Q: What does DFT-PBEsol give for S on N's site in θ-TaN in P-6m2 (remark: not checked against measurements)?
A: The trace of the relaxation volume tensor is 8.6 Å³, the strain derivative of the formation energy under tensile biaxial strain in the (001) plane is -303 meV/% and the strain derivative of the defect formation energy under uniaxial tension along [100] is -107 meV/%.